First-principles data

When N2H4 adsorbed on Ru(0001) precovered with 11.8 O per nm² (1.02 nm² cell) is calculated with rev-vdW-DF2, the d(N_ads–Ru_surf), shortest is 2.21 Å, the intra-adsorbate N–H bond length is 1.03 Å and the length of the N–N bond in the adsorbed state is 1.45 Å.